DFT results

We ran hybrid DFT (HSE06) on FrMgSb [Pnma] and found that its computed least direct gap is 1.49 eV and its computed band gap with spin-orbit coupling is 1.32 eV.

When Ca<sub>3</sub>Y<sub>7</sub>Ge<sub>6</sub> [P312] is calculated with DFT (r2SCAN), the energy of formation is -0.9 eV per atom.